DFT results

We ran r2SCAN with independent particles and G0W0's gap, where absorption reaches 1 per μm on orthorhombic HgSrSb₂O₇ (space group Imma, No. 74) (gap: G0W0, wavelength: 589, thickness: 500) (remark: by direct transitions alone, 0.91 eV above the indirect gap) and found that its absorption onset (α = 1 μm⁻¹) is 4.14 eV.
When triclinic C₂₆H₂₂O₂N₆S₁₆ (space group P1̄, No. 2) (gap: HSE06, wavelength: 589, thickness: 500) is calculated with r2SCAN with independent particles and HSE06's gap, where absorption reaches 1 per μm (remark: by direct transitions alone, 1.86 eV above the indirect gap), the absorption onset (α = 1 μm⁻¹) is 2.84 eV.
We ran r2SCAN with independent particles and HSE06's gap, where absorption reaches 1 per μm on CaLa2Te4 (space group I-42d) (gap: HSE06, wavelength: 589, thickness: 500) and found that its absorption onset (α = 1 μm⁻¹) is 2.08 eV.
When NaScGeS4 (space group Pnma) (gap: G0W0, wavelength: 589, thickness: 500) is calculated with r2SCAN with independent particles and G0W0's gap, where absorption reaches 1 per μm (remark: by direct transitions alone, 0.49 eV above the indirect gap), the absorption onset (α = 1 μm⁻¹) is 3.60 eV.
When ZnHfWO6 (space group Pbcn) (gap: HSE06, wavelength: 480, thickness: 500) is calculated with r2SCAN with independent particles and HSE06's gap, where absorption reaches 1 per μm, the absorption onset (α = 1 μm⁻¹) is 4.99 eV.
We ran r2SCAN with independent particles and HSE06's gap, where absorption reaches 1 per μm on SnNbO3F (space group P21/c) (gap: HSE06, wavelength: 589, thickness: 500) (remark: by direct transitions alone, 0.19 eV above the indirect gap) and found that its absorption onset (α = 1 μm⁻¹) is 3.03 eV.
We ran r2SCAN with independent particles and HSE06's gap, where absorption reaches 1 per μm on triclinic CsK₄GeO₃N₂H₃ (space group P1, No. 1) (gap: HSE06, wavelength: 589, thickness: 500) (remark: by direct transitions alone, 0.52 eV above the indirect gap) and found that its absorption onset (α = 1 μm⁻¹) is 4.39 eV.